4H-silicon carbide, defect pair of a carbon interstitial and a substitutional magnesium impurity at the silicon site, cubic-like Si lattice site (k), N↑ − N↓ = 0 at charge +2 and 1 at charge +1 (moments in μB), local-minimum but not lowest-energy structure at charge +1 | DD-r2SCAN (remark: the same atoms are lower as another defect) | trap level Et − Ev (+/2+): 1.08 eV | trap depth Ec − Et (+/2+): 2.42 eV
orthorhombic Sb2Se3 [Pnma], interstitial Mo | G0W0@r2SCAN + r2SCAN+rVV10 relaxation energies (remark: a lower state may be missing; less sure for a partly filled d or f shell; a charge may not be stable; not converged with the cell's size; not checked against measurements) | trap level Et − Ev (4−/3−): 1.21 eV
rutile germania [P42/mnm, tetragonal], substitutional gold impurity at the germanium site, spin state with total moment 0 μB for defect charge +1 and 1 μB for defect charge 0, metastable form of the defect at charge 0 | r2SCAN (remark: this method missed its lab check) | trap level Et − Ev (0/+): 1.26 eV | trap depth Ec − Et (0/+): 1.25 eV
wurtzite gallium(III) nitride [P63mc, hexagonal], defect pair of a substitutional magnesium impurity at the gallium site and a substitutional lithium impurity at the gallium site, overall spin moment 2 μB when the defect charge is +1, 1 μB when it is 0 | r2SCAN (remark: the same atoms are lower as another defect; the spin is unsure; this method missed its lab check) | trap level Et − Ev (0/+): 0.03 eV | trap depth Ec − Et (0/+): 2.33 eV
arsenic selenide (As2Se3) [C2/m, monoclinic], substitutional niobium impurity at the arsenic site, at the 4i position with 6 Se nearest neighbours at 2.68 Å on average | r2SCAN+rVV10 with HSE06 band edges (remark: less sure for a partly filled d or f shell; a charge may not be stable; this method missed its lab check) | trap level Et − Ev (+/2+): 0.64 eV | trap depth Ec − Et (+/2+): 0.42 eV | trap level Et − Ev (0/+): 0.67 eV | trap depth Ec − Et (0/+): 0.39 eV | trap level Et − Ev (−/0): 0.80 eV | trap depth Ec − Et (−/0): 0.26 eV
tellurobismuthite (bismuth(III) telluride), substitutional hydrogen impurity at the tellurium site, Wyckoff position 6c, coordinated by 3 Bi and 2 Te at 3.36 Å on average | DD-RSH-CAM (remark: a charge may not be stable; spin-orbit coupling matters here, and is left out; this method missed its lab check) | trap level Et − Ev (3−/+): 0.49 eV | trap depth Ec − Et (3−/+): 0.20 eV
As on Ga's site in free-standing monolayer GaSe | HSE06 (remark: such values missed their lab check) | trap level Et − Ev (0/+): 0.65 eV | trap depth Ec − Et (0/+): 2.20 eV | vacuum-aligned ε(+1/0): -5.66 eV | trap level Et − Ev (−/0): 2.36 eV | trap depth Ec − Et (−/0): 0.49 eV | vacuum-aligned ε(0/-1): -3.95 eV
wurtzite aluminum nitride [P63mc, hexagonal], defect pair of an aluminum vacancy defect and a substitutional sulfur impurity at the nitrogen site, overall spin moment 1 μB when the defect charge is -1, 0 μB when it is -2 | r2SCAN (remark: this method missed its lab check) | trap level Et − Ev (2−/−): 1.96 eV | trap depth Ec − Et (2−/−): 2.94 eV